{"formula": "Ag3CuCl4", "sg": "P-43m", "case": "zinc on the copper site, 1 out of 4", "xc": "DFT-PBE", "substitution energy [eV]": -0.16}
{"formula": "CoNiAlIn", "sg": "I4/mmm", "xc": "DFT-r2SCAN", "remark": "doubtful: it includes the strain energy of another functional's geometry", "ΔH_f [eV per atom]": -0.21}
{"formula": "4H-carborundum", "case": "(10-10) slab, H-terminated 5.3 Å slab", "xc": "DFT-PBEsol", "E_surf with the bulk solid and H2 molecules as reference states [J m-2]": -0.018}
{"formula": "AlGaAsSb", "sg": "P3m1", "case": "(11-20) slab, d_slab = 6.3 Å", "xc": "DFT-PBE", "specific surface energy [J m-2]": 0.46}
{"formula": "rock-salt ScSb", "sg": "Fm-3m", "case": "neutral Sb vacancy, 32-atom cell", "xc": "DFT-PBE", "average displacement of first-nearest-neighbor atoms away from the defect site [Å]": 0.046, "maximum atomic displacement in the host lattice [Å]": 0.046}
{"formula": "SnZnMgGeO6", "sg": "R3", "xc": "DFT-PBE", "calculated band gap [eV]": 2.41}
{"formula": "TiSiC2", "sg": "R3m", "case": "(11-20) slab, d_slab = 4.8 Å", "xc": "DFT-PBEsol", "specific surface energy [J m-2]": 2.27}
{"formula": "Zn2CdMgO4", "sg": "Amm2", "case": "(010) slab, d_slab = 3.9 Å", "xc": "PET-OMAD-S (machine-learned potential)", "specific surface energy [J m-2]": 2.65}
{"formula": "NiCoGeSi", "sg": "P2_1", "case": "(100) slab, d_slab = 9.0 Å", "xc": "DFT (LDA)", "remark": "doubtful: it includes the strain energy of another functional's geometry", "specific surface energy [J m-2]": 1.65}
{"formula": "MoCrC2", "sg": "P-3m1", "xc": "revPBE", "density of electronic states g(E) within roughly 0.2 eV on either side of the Fermi level [states/eV per atom]": 0.447, "average band velocity magnitude at E_F [10⁵ m/s]": 2.935}
{"formula": "L12 AgAu3", "xc": "DFT-PBEsol", "density of electronic states g(E) within roughly 0.4 eV on either side of the Fermi level [states/eV per atom]": 0.291}
{"formula": "CoNiCu", "sg": "P3m1", "case": "(11-20) surface, 6.2 Å film", "xc": "DFT-PBE", "total magnetic moment per atom [μB per atom]": 0.83}